DFT (r2SCAN) run on Ti2V3Tc4 (space group P-3m1) finished: density = 8.36 g/cc, E_hull (compound itself excluded from the hull) = 61 meV atom⁻¹, cohesive energy = 5.81 eV per atom, electronic density of states at the Fermi level N(E_F) = 0.46 per eV per atom
DFT (r2SCAN) run on MnTiGe (space group P-62m, No. 189) finished: density = 6.37 g/cc, E_hull (compound itself excluded from the hull) = -95 meV atom⁻¹, cohesive energy = 4.51 eV per atom, electronic density of states at the Fermi level N(E_F) = 0.36 per eV per atom
DFT (r2SCAN) run on PbMoO4 (lead molybdenum oxide) (space group I41/amd, No. 141) finished: density = 5.93 g/cc, E_hull (compound itself excluded from the hull) = 43 meV atom⁻¹, cohesive energy = 5.23 eV per atom; vs experimental value: PbMoO4 (scheelite, I41/a): density = 6950 kg/m³, or 6.95 g/cm³ (298 K)
DFT (r2SCAN) run on Co2NaO4 (space group R-3m, No. 166) finished: density = 4.57 g/cc, cohesive energy = 4.58 eV per atom, electronic density of states at the Fermi level N(E_F) = 0.248 per eV per atom
DFT (r2SCAN) run on Fe4CoSb4 (space group I4/m) finished: density = 7.52 g/cc, cohesive energy = 3.65 eV per atom, electronic density of states at the Fermi level N(E_F) = 0.483 per eV per atom
r2SCAN+U run on wilhelmkleinite (ZnFe2As2O10H2) finished: density = 4.32 g/cc, E_hull (compound itself excluded from the hull) = -14 meV atom⁻¹
DFT (r2SCAN) run on CuAsTe (space group P213) finished: density = 7.11 g/cc, E_hull (compound itself excluded from the hull) = 136 meV atom⁻¹, cohesive energy = 2.94 eV per atom, electronic density of states at the Fermi level N(E_F) = 0.54 per eV per atom
DFT (r2SCAN) run on Au2Al3Bi (space group P-3m1) finished: density = 9.04 g/cc, E_hull (compound itself excluded from the hull) = 18 meV atom⁻¹, cohesive energy = 3.68 eV per atom, electronic density of states at the Fermi level N(E_F) = 0.32 per eV per atom
DFT (PBEsol) run on Pt3Ag2P (space group P4332) finished: density = 14.85 g/cc, E_hull (compound itself excluded from the hull) = -24 meV atom⁻¹, electronic density of states at the Fermi level N(E_F) = 0.24 per eV per atom
DFT (r2SCAN) run on WEr4N4 (space group I4/m, No. 87) finished: density = 11.76 g/cc, E_hull (compound itself excluded from the hull) = 353 meV atom⁻¹, electronic density of states at the Fermi level N(E_F) = 0.40 per eV per atom
DFT (r2SCAN) run on InPO4 (indium orthophosphate) (space group Pnma, No. 62) finished: density = 4.67 g/cc, E_hull (compound itself excluded from the hull) = 6 meV atom⁻¹, cohesive energy = 5.10 eV per atom; vs experimental value: InPO4 (orthorhombic, Cmcm): density = 4.9 g/cm³ (298 K)
r2SCAN+rVV10 run on Bi3SbS6 (space group P21/m) finished: density = 6.02 g/cc, E_hull (compound itself excluded from the hull) = 32 meV atom⁻¹, cohesive energy = 3.28 eV per atom
DFT (r2SCAN) run on Cs2Ba3Mo3Re2O20 (space group I-42d) finished: density = 4.99 g/cc, E_hull (compound itself excluded from the hull) = 22 meV atom⁻¹, cohesive energy = 5.67 eV per atom
r2SCAN+rVV10 run on Cd27Te23Se4 (space group F-43m, No. 216) finished: density = 5.76 g/cc, cohesive energy = 2.43 eV per atom
DFT (r2SCAN) run on Al5Co4Si (space group P3m1, No. 156) finished: density = 5.08 g/cc, E_hull (compound itself excluded from the hull) = 96 meV atom⁻¹, cohesive energy = 4.54 eV per atom, electronic density of states at the Fermi level N(E_F) = 0.67 per eV per atom
DFT (r2SCAN) run on Zr3Hf3Si3P2Se (space group Cmcm, No. 63) finished: density = 7.89 g/cc, E_hull (compound itself excluded from the hull) = 65 meV atom⁻¹, cohesive energy = 6.10 eV per atom, electronic density of states at the Fermi level N(E_F) = 0.41 per eV per atom
DFT (r2SCAN) run on wurtzite lithium fluoride finished: density = 2.19 g/cc, E_hull (compound itself excluded from the hull) = 32 meV atom⁻¹, cohesive energy = 4.37 eV per atom; vs experimental value: LiF (Fm-3m): density = 2.64 g/cm³ (single crystal, 295.4 K), cohesive energy = 852 kJ/mol, or 4.42 eV per atom (atomization energy of the solid, per formula unit)
DFT (r2SCAN) run on Tl2WO4 (thallous tungstate) (space group C2, No. 5) finished: density = 7.90 g/cc, E_hull (compound itself excluded from the hull) = -36 meV atom⁻¹, cohesive energy = 5.12 eV per atom; vs experimental value: Tl2WO4 (hexagonal): density = 7.854 g/cm³
DFT (r2SCAN) run on ZrN2 (space group I4/mcm, No. 140) finished: density = 6.57 g/cc, E_hull (compound itself excluded from the hull) = 456 meV atom⁻¹, cohesive energy = 6.03 eV per atom, electronic density of states at the Fermi level N(E_F) = 0.13 per eV per atom
DFT (r2SCAN) run on Ti6Hf3BaC6O6 (space group C2/m, No. 12) finished: density = 6.57 g/cc, cohesive energy = 7.09 eV per atom, electronic density of states at the Fermi level N(E_F) = 0.134 per eV per atom
r2SCAN+rVV10 run on In3ZnP4 (space group P-43m, No. 215) finished: density = 4.64 g/cc, E_hull (compound itself excluded from the hull) = 90 meV atom⁻¹, cohesive energy = 3.22 eV per atom, electronic density of states at the Fermi level N(E_F) = 0.33 per eV per atom
DFT (r2SCAN) run on HfCa4N4 (space group P-1, No. 2) finished: density = 4.34 g/cc, E_hull (compound itself excluded from the hull) = -16 meV atom⁻¹, cohesive energy = 5.11 eV per atom
DFT (PBEsol) run on YTa3C4 (space group R-3m) finished: density = 11.92 g/cc, E_hull (compound itself excluded from the hull) = 7 meV atom⁻¹, electronic density of states at the Fermi level N(E_F) = 0.27 per eV per atom
DFT (r2SCAN) run on Ga11Zn12Cu28 (space group R3m, No. 160) finished: density = 8.42 g/cc, E_hull (compound itself excluded from the hull) = 37 meV atom⁻¹, cohesive energy = 3.18 eV per atom, electronic density of states at the Fermi level N(E_F) = 0.16 per eV per atom
rev-vdW-DF2 run on SnICl (space group Pmmn, No. 59) finished: density = 4.26 g/cc, E_hull (compound itself excluded from the hull) = 69 meV atom⁻¹
rev-vdW-DF2 run on 3R-gallium monoselenide finished: density = 4.94 g/cc, E_hull (compound itself excluded from the hull) = -68 meV atom⁻¹; vs experimental value: GaSe (hexagonal, P63/mmc): density = 5.03 g/cm³
DFT (r2SCAN) run on half-Heusler TiFeTe finished: density = 7.70 g/cc, E_hull (compound itself excluded from the hull) = 150 meV atom⁻¹, cohesive energy = 4.28 eV per atom
r2SCAN+rVV10 run on Na2TeO3 (space group P21/c) finished: density = 4.39 g/cc, E_hull (compound itself excluded from the hull) = -53 meV atom⁻¹, cohesive energy = 3.89 eV per atom
DFT (r2SCAN) run on Pt4Co5 (space group C2/m, No. 12) finished: density = 15.10 g/cc, E_hull (compound itself excluded from the hull) = 63 meV atom⁻¹, cohesive energy = 5.22 eV per atom, electronic density of states at the Fermi level N(E_F) = 0.74 per eV per atom
r2SCAN+U+rVV10 run on TaNi2Na3O6 (space group C2/m, No. 12) finished: density = 6.03 g/cc, E_hull (compound itself excluded from the hull) = 17 meV atom⁻¹
DFT (r2SCAN) run on YCu (space group Pm-3m) finished: density = 6.10 g/cc, E_hull (compound itself excluded from the hull) = 21 meV atom⁻¹, cohesive energy = 4.23 eV per atom, electronic density of states at the Fermi level N(E_F) = 0.53 per eV per atom
r2SCAN+rVV10 run on AlGa2InAs4 (space group Pmn21, No. 31) finished: density = 5.06 g/cc, E_hull (compound itself excluded from the hull) = 18 meV atom⁻¹, cohesive energy = 3.53 eV per atom